At the DFT-PBEsol level, Pd3Sn4 (10-11) (R-3m, rhombohedral) (7.3 Å film) shows a surface energy of 0.8 J/m2. At the DFT-HSE06 level, the (010) surface of Pd2Cu2Sn (C2/m) (8.0 Å film) (remark: doubtful: it includes the strain energy of another functional's geometry) shows a surface energy of 1.3 J/m2.